Calculated properties

Calculations on Ni3Zn2In [P4/mmm] with r2SCAN yield a shear modulus of 35.5 GPa, a Young's modulus of 99.1 GPa, a Poisson ratio of 0.39, a density of 9.15 g/cm³, a hydrostatic bulk modulus of 156 GPa and a universal anisotropy index of 28.
Calculations on rhombohedral NdOF [R-3m] with HSE06 (remark: 4f levels left out) yield a calculated band gap of 6.03 eV.
With r2SCAN, we obtain for the 99Ru Mössbauer spectrum of tetragonal B<sub>2</sub>CrRu<sub>5</sub>Sc<sub>2</sub> [P4/mbm] a mean isomer shift against Ru metal of -0.09 mm/s.
Calculations on monoclinic CdCu<sub>2</sub>GeSeTe<sub>3</sub> [Cm] with r2SCAN+rVV10 shifted to the HSE06 gap yield a calculated onset above band gap of 0.13 eV, an onset of direct absorption at 10 per μm of 1.54 eV, a direct absorption at 589 nm of 31 per μm and an efficiency of an ideal solar cell 0.5 μm thick by direct absorption of 19.5 %.
With r2SCAN, we obtain for tetragonal Ge<sub>2</sub>OSr<sub>2</sub>Y<sub>2</sub> [I4/mmm] an elastic constant (C11) of 138 GPa, an elastic constant (C12) of 41.6 GPa, an elastic constant (C13) of 24.2 GPa, an elastic constant (C33) of 96.2 GPa, an elastic constant (C44) of 35.4 GPa and an elastic constant (C66) of 61.6 GPa.
Calculations on tetragonal BeCu<sub>2</sub>Se<sub>4</sub>Si [I-42m] with r2SCAN shifted to the HSE06 gap yield a refractive index at 589 nm (across c) of 2.93 and a refractive index at 589 nm (along c) of 3.09.
Calculations on KScGeS4 [P21/m] with r2SCAN+rVV10 yield an energy above hull of 43 meV/atom, a cohesive energy of 4.40 eV/atom and a density of 2.86 g/cm³.
Calculations on monoclinic Ga<sub>2</sub>Mg<sub>3</sub>Sr<sub>2</sub> [C2/m] with r2SCAN yield a formation energy of -0.28 eV per atom.